When a surface Ti atom (bonded to 5 N, and to O of the adsorbate; 0.2 Å above the adsorbate-free surface's top heavy atom) beside intact adsorbed acetone on clean TiN(100) (θ = 0.86 nm⁻²) is calculated with PBEsol ΔSCF on r2SCAN+rVV10 geometries (remark: its lab check passed, but had no case like this; its calibration, in a metal, may not carry over), the Ti 2p3/2 binding energy (referenced to the Fermi level, calibrated to one measured line) is 455.41 eV.
We ran RPBE ΔSCF on r2SCAN+rVV10 geometries on a Ti atom (in Cl3Ti; bonded to 3 Cl, and to Ru and 2 Al of the surface) of reacted TiCl4 (split into Cl3Ti (on Al and Ru) and Cl (on Al and Ru)) on clean RuAl(110) (θ = 1.00 nm⁻²) (remark: its lab check passed, but had no case like this; its calibration, in a metal, may not carry over; other products may be lower; less sure for a transition metal in a compound) and found that its Ti 2p3/2 binding energy (referenced to the Fermi level, calibrated to one measured line) is 454.64 eV.
We ran r2SCAN ΔSCF on a Ti atom (bonded to 1 O at 1.97 Å and 5 N at 2.08 to 2.18 Å; 4.2 Å from the defect's centre; in the electrode's outer plane) at H on O's site (2.0 Å into the monoclinic ZrO2(010) from the electrode's outer plane) in a stack of monoclinic ZrO2(010) between TiN(001) electrodes with 5.5 more O per nm² (remark: atoms' shifts narrowly missed their lab check; one small model of the interface; includes a wider rearrangement of the stack; atoms move off their sites) and found that its Ti 2p3/2 binding energy relative to the Fermi level, calibrated to one measured line is 455.83 eV and its ΔBE of Ti 2p (reference: mean line inside the electrode, defect absent) is 0.79 eV.
We ran r2SCAN ΔSCF on HSE06 geometries on an added Ti atom (bonded to 5 O at 2.02 to 2.32 Å and 1 Si at 2.67 Å; at the interface) at Ti on Hf's site (charge -3; spin moment 1 μB; at the interface) in a stack of amorphous HfO$_2$/amorphous SiO$_2$ heterostructure (remark: atoms' shifts narrowly missed their lab check; one small model of the interface; the mean of any spin-split line; includes a wider rearrangement of the stack; atoms move off their sites) and found that its Ti 2p3/2 photoelectron binding energy E$_b$ (from the a-HfO$_2$ valence-band top, scale anchored to one experimental line) is 453.88 eV.
We ran r2SCAN ΔSCF on a Ti atom (bonded to 4 N at 1.98 to 2.13 Å; 3.5 Å from the defect's centre; in the electrode's outer plane) at Al on N's site (2.6 Å into the amorphous HfO2 from the electrode's outer plane) in a stack of TiN(001)/a-HfO$_2$/TiN(001) MIM structure (remark: atoms' shifts narrowly missed their lab check; one small model of the interface; the stack has a lower, rebuilt form; includes a wider rearrangement of the stack; atoms move off their sites) and found that its Ti 2p3/2 binding energy relative to the Fermi level, calibrated to one measured line is 454.47 eV and its ΔBE of Ti 2p (reference: mean line inside the electrode, defect absent) is -0.71 eV.
We ran PBEsol ΔSCF on r2SCAN geometries on the mean line of the regular Ti atoms inside the electrode in a stack of metal-insulator-metal stack of amorphous HfO$_2$ and amorphous SiO$_2$ with TiN(001) electrodes (oxygen excess of 1.7 nm⁻²) (remark: one small model of the interface) and found that its Ti 2p3/2 binding energy relative to the Fermi level, calibrated to one measured line is 455.57 eV.
When a Ti atom (bonded to 4 Cl, and to 3 O of the surface) of intact adsorbed TiCl4 on clean α-Al$_2$O$_3$(0001) (θ = 0.73 nm⁻²) is calculated with HSE06 ΔSCF on r2SCAN+rVV10 geometries (remark: its lab check passed, but had no case like this; partly dissociated, with a bond stretched by over 18%; its calibration, in a metal, may not carry over; less sure, as electrons probably drifted into a level that the hole pulls down; less sure for a transition metal in a compound), the Ti 2p3/2 XPS binding energy referred to the vacuum level of the surface before adsorption and calibrated to a single measured peak is 463.72 eV.
When a Ti atom (bonded to 4 Cl, and to 4 Al of the surface) of intact adsorbed TiCl4 on adsorbate-free Al(111) (θ = 0.91 nm⁻²) is calculated with RPBE ΔSCF on r2SCAN+rVV10 geometries (remark: its lab check passed, but had no case like this; its calibration, in a metal, may not carry over; less sure for a transition metal in a compound), the Ti 2p3/2 binding energy (referenced to the Fermi level, calibrated to one measured line) is 454.77 eV.
We ran PBEsol ΔSCF on r2SCAN+rVV10 geometries on a surface Ti atom (bonded to 7 Si, and to O of the adsorbate; 0.1 Å below the adsorbate-free surface's top heavy atom) beside reacted O3 (split into 3 × O (on Si and Ti)) on bare C54-TiSi2(001) (coverage 0.64 per nm²) (remark: its lab check passed, but had no case like this; the thin slab distorts; the surface is metastable, as it has a lower form; its calibration, in a metal, may not carry over; other products may be lower) and found that its Ti 2p3/2 binding energy (referenced to the Fermi level, calibrated to one measured line) is 453.73 eV.
When a surface Ti atom (bonded to 5 O, and to Cl of the adsorbate; 0.8 Å below the adsorbate-free surface's top heavy atom) beside the adsorbed product of the step MoO2Cl2 → MoO2Cl* + Cl* on clean anatase TiO$_2$(101) surface (θ = 0.86 nm⁻²) is calculated with PBEsol ΔSCF on r2SCAN+rVV10 geometries (remark: its lab check passed, but had no case like this; its calibration, in a metal, may not carry over; the product may have lower forms; less sure for a transition metal in a compound), the Ti 2p3/2 XPS binding energy referred to the vacuum level of the surface before adsorption and calibrated to a single measured peak is 462.80 eV.
We ran PBEsol ΔSCF on r2SCAN geometries on a Ti atom (bonded to 1 O at 1.90 Å and 6 N at 2.10 to 2.35 Å; bonded to the added O; 4.3 Å into the electrode from the electrode's outer plane) at interstitial O (3.2 Å into the electrode from the electrode's outer plane) in a stack of a-Al$_2$O$_3$ between two TiN(001) contacts (5.2 extra O/nm²) (remark: atoms' shifts narrowly missed their lab check; one small model of the interface; the stack has a lower, rebuilt form) and found that its Ti 2p3/2 binding energy relative to the Fermi level, calibrated to one measured line is 455.78 eV, its ΔBE of Ti 2p (reference: mean line inside the electrode, defect absent) is 0.29 eV, its Ti 2p initial-state shift with respect to the average binding energy in the electrode interior of the defect-free stack is 0.25 eV and its final-state (FS) part of the titanium 2p photoemission shift from the average line inside the electrode before the defect is introduced is 0.04 eV.
When a Ti atom (bonded to 1 O at 2.32 Å, 3 Al at 2.73 to 3.07 Å and 4 Ti at 2.89 to 3.00 Å; 2.3 Å from the defect's centre; 0.3 Å outside the electrode's outer plane) at a C vacancy (2.0 Å into the electrode from the electrode's outer plane) in a stack of m-HfO$_2$(001) between two Ti$_3$AlC(001) contacts is calculated with LAK ΔSCF on r2SCAN geometries (remark: atoms' shifts narrowly missed their lab check; one small model of the interface; the stack's own moments are left out), the Ti 2p3/2 binding energy relative to the Fermi level, calibrated to one measured line is 454.34 eV and the ΔBE of Ti 2p (reference: mean line inside the electrode, defect absent) is 0.23 eV.
When a Ti atom (bonded to 4 N at 2.07 to 2.13 Å and 1 O at 2.19 Å; bonded to the added N; in the electrode's outer plane that the polarization points away from) at N on O's site (1.4 Å outside the electrode's outer plane that the polarization points away from) in a stack of orthorhombic Hf0.5Zr0.5O2 between TiN(111) electrodes is calculated with r2SCAN ΔSCF (remark: atoms' shifts narrowly missed their lab check; one small model of the interface; the stack's own moments are left out), the Ti 2p3/2 binding energy relative to the Fermi level, calibrated to one measured line is 454.94 eV and the ΔBE of Ti 2p (reference: mean line inside the electrode, defect absent) is -0.17 eV.
We ran PBEsol ΔSCF on r2SCAN geometries on a Ti atom (bonded to 4 N at 2.08 to 2.12 Å; 2.1 Å from the defect's centre; 2.1 Å into the electrode from the electrode's outer plane) at an N vacancy (4.2 Å into the electrode from the electrode's outer plane) in a stack of a-SiO$_2$ between two TiN(001) contacts (1.7 extra O/nm²) (remark: atoms' shifts narrowly missed their lab check; one small model of the interface) and found that its Ti 2p3/2 binding energy relative to the Fermi level, calibrated to one measured line is 454.90 eV, its ΔBE of Ti 2p (reference: mean line inside the electrode, defect absent) is -0.64 eV, its Ti 2p initial-state shift with respect to the average binding energy in the electrode interior of the defect-free stack is -0.59 eV and its final-state (FS) part of the titanium 2p photoemission shift from the average line inside the electrode before the defect is introduced is -0.05 eV.
When a Ti atom (bonded to 4 Cl, and to O of the surface) of intact adsorbed TiCl4 on amorphous HfO$_2$ bearing 6.7 OH groups per square nanometer (θ = 0.84 nm⁻²) is calculated with r2SCAN ΔSCF on r2SCAN+rVV10 geometries (remark: its lab check passed, but had no case like this; one small patch, and a learned potential made the glass; its calibration, in a metal, may not carry over; a bond of the surface opens; less sure for a transition metal in a compound), the Ti 2p3/2 XPS binding energy referred to the vacuum level of the surface before adsorption and calibrated to a single measured peak is 462.04 eV.
We ran PBEsol ΔSCF on r2SCAN+rVV10 geometries on a Ti atom (bonded to 4 O, and to 2 Si of the surface) of intact adsorbed Ti(OMe)4 on bare Si(100), with buckled dimers (p(2×2)) (coverage 0.85 per nm²) (remark: its lab check passed, but had no case like this; its calibration, in a metal, may not carry over; less sure, as electrons probably drifted into a level that the hole pulls down; less sure for a transition metal in a compound) and found that its Ti 2p3/2 XPS binding energy referred to the vacuum level of the surface before adsorption and calibrated to a single measured peak is 461.55 eV.